Calculations on TiN-gated 1.8 nm HfO2 on 0.7 nm SiO2 IL (Ti ×1 in cap plane, N ×2 in O plane) with drift-diffusion with the PBEsol/HSE06 barrier yield a VGS(th) of -0.0456 V.
With drift-diffusion with the PBEsol barrier (HSE06 oxide band edges), we obtain for TiC/1.2 nm HfO2/0.4 nm SiO2 (O plane: 3 C, contact plane: 2 Hf + 2 Ta) a VGS(th) of 0.343 V and an areal carrier density in the channel of 8.38 10¹²/cm².